Computed values

We ran optB88-vdW on rev-vdW-DF2 geometries on an ordered monolayer of the amine C10H6F17N (R-NH2 → RNH2*, R = 1H,1H,2H,2H-perfluorodecyl) on uncovered β-Ga2O3 (010) surface (1.46 molecules per nm², 1 per cell) (remark: this kind of calculation missed its lab check; such changes were mostly too negative) and found that its coating-induced vacuum level shift without band bending is -0.66 eV.